First-principles data

The band of the bend of NH bonded to Mo and Si (the lower in wavenumber of 2 such; one mode per cell) at the reacting site after the step N-H* + MoO2Cl2 → N-MoO2Cl* + HCl on Si(100)-(2×1), with one NH2 and one H on each dimer, and every NH2 on the same side of the row (1.2 nm² cell) was studied in DFT (PBEsol) (remark: not checked against measurements; the product may have lower forms; rough, from few k-points), where its infrared intensity (per cell, summed over both in-plane directions) equals 81 km/mol.